DFT results

## scandium selenide Sc$_2$Se$_3$ in Fddd, No. 70
derived from HSE06, and from the study of doping limits (r²SCAN, against HSE06's band edges) results
span between the two doping limits: 2.04 eV

## potassium copper tantalum sulfide K$_2$CuTaS$_4$ in Fddd, No. 70
derived from HSE06, and from the study of doping limits (r²SCAN, against HSE06's band edges) results
span between the two doping limits: 2.57 eV

## AlSbO4 in Cmmm
derived from HSE06, and from the study of doping limits (r²SCAN, against HSE06's band edges) results
span between the two doping limits: 2.21 eV

## Ge1 In2 N4 Zn1 in I-42m, No. 121
derived from HSE06, and from the study of doping limits (r²SCAN+rVV10, against HSE06's band edges) results
span between the two doping limits: 1.49 eV

## KGe3As3 in Pnma
derived from HSE06, and from the study of doping limits (r²SCAN, against HSE06's band edges) results
span between the two doping limits: 0.57 eV

## Ga4 Ge1 Sb2 Te1 in I-42m, No. 121
derived from HSE06, and from the study of doping limits (r²SCAN+rVV10, against HSE06's band edges) results
span between the two doping limits: 0.39 eV

## Sr2(O2)F2 in C2/m
derived from HSE06, and from the study of doping limits (r²SCAN, against HSE06's band edges) results
span between the two doping limits: 1.54 eV

## kesterite Cu$_2$MgSnS$_4$
derived from HSE06, and from the study of doping limits (r²SCAN, against HSE06's band edges) results
span between the two doping limits: 0.63 eV

## ordered Hg$_{0.8}$Cd$_{0.2}$S in P3m1, No. 156
derived from HSE06, and from the study of doping limits (r²SCAN+rVV10, against HSE06's band edges) results
span between the two doping limits: 1.34 eV

## chalcopyrite CuAlTe$_2$
derived from HSE06, and from the study of doping limits (r²SCAN+rVV10, against HSE06's band edges) results
span between the two doping limits: 1.15 eV

## ScNbNi$_2$Sn$_2$ intermetallic in I-42d, No. 122
derived from HSE06, and from the study of doping limits (r²SCAN, against HSE06's band edges) results
span between the two doping limits: 1.16 eV

## In5As3Se3 in Cm
derived from HSE06, and from the study of doping limits (r²SCAN, against HSE06's band edges) results
span between the two doping limits: 0.32 eV

## copper cadmium vanadium oxide CuCdVO$_4$ in Cmcm, No. 63
derived from HSE06, and from the study of doping limits (r²SCAN, against HSE06's band edges) results
span between the two doping limits: 1.09 eV

## indium gallium selenide InGaSe$_3$ in P6$_1$, No. 169
derived from HSE06, and from the study of doping limits (r²SCAN, against HSE06's band edges) results
span between the two doping limits: 1.88 eV

## copper gallium aluminum selenide Cu$_2$GaAlSe$_4$ in I-4, No. 82
derived from HSE06, and from the study of doping limits (r²SCAN+rVV10, against HSE06's band edges) results
span between the two doping limits: 1.28 eV

## MgAl2Se2S2 in R-3m
derived from HSE06+D3, and from the study of doping limits (r²SCAN+rVV10, against HSE06's band edges) results
span between the two doping limits: 1.56 eV

## La1 N2 P1 in C2/c, No. 15
derived from HSE06, and from the study of doping limits (r²SCAN, against HSE06's band edges) results
span between the two doping limits: 1.30 eV

## gamma-In$_2$Se$_3$ in P6$_1$, No. 169
derived from HSE06, and from the study of doping limits (r²SCAN, against HSE06's band edges) results
span between the two doping limits: 1.73 eV

## h-BaTiO$_3$
derived from HSE06, and from the study of doping limits (r²SCAN, against HSE06's band edges) results
span between the two doping limits: 2.81 eV

## orthorhombic MgSnN$_2$
derived from HSE06, and from the study of doping limits (r²SCAN+rVV10, against HSE06's band edges) results
span between the two doping limits: 1.66 eV

## ordered In$_{0.75}$Ga$_{0.25}$P in P-43m, No. 215
derived from HSE06, and from the study of doping limits (r²SCAN+rVV10, against HSE06's band edges) results
span between the two doping limits: 2.58 eV

## TiGeO4 in Cmmm
derived from HSE06, and from the study of doping limits (r²SCAN, against HSE06's band edges) results
span between the two doping limits: 2.71 eV

## O2 Se1 Y2 in P-3m1, No. 164
derived from HSE06, and from the study of doping limits (r²SCAN, against HSE06's band edges) results
span between the two doping limits: 4.34 eV

## silver mercury aluminum telluride AgHg$_2$AlTe$_4$ in I-42m, No. 121
derived from HSE06, and from the study of doping limits (r²SCAN+rVV10, against HSE06's band edges) results
span between the two doping limits: 0.54 eV

## O4 Y2 in C2/m, No. 12
derived from HSE06, and from the study of doping limits (r²SCAN, against HSE06's band edges) results
span between the two doping limits: 2.63 eV

## ZnDyCsSe₃ in Cmcm, No. 63
derived from HSE06, and from the study of doping limits (r²SCAN+rVV10, against HSE06's band edges) results
span between the two doping limits: 2.69 eV

## Cd1 Hg2 S1 Te2 in Cmc2$_1$, No. 36
derived from HSE06, and from the study of doping limits (r²SCAN+rVV10, against HSE06's band edges) results
span between the two doping limits: 1.24 eV

## wurtsalt ZnZrN$_2$
derived from HSE06, and from the study of doping limits (r²SCAN, against HSE06's band edges) results
span between the two doping limits: 1.02 eV

## Be1 N4 Si2 Zn1 in I-4, No. 82
derived from HSE06, and from the study of doping limits (r²SCAN, against HSE06's band edges) results
span between the two doping limits: 2.21 eV

## barium yttrium copper sulfide BaYCuS$_3$ in Cmcm, No. 63
derived from HSE06, and from the study of doping limits (r²SCAN, against HSE06's band edges) results
span between the two doping limits: 2.12 eV

## Cd2Ta2O7 in Fd-3m
derived from HSE06, and from the study of doping limits (r²SCAN, against HSE06's band edges) results
span between the two doping limits: 2.35 eV

## Sr2La2O5 in Cmcm
derived from HSE06, and from the study of doping limits (r²SCAN, against HSE06's band edges) results
span between the two doping limits: 2.74 eV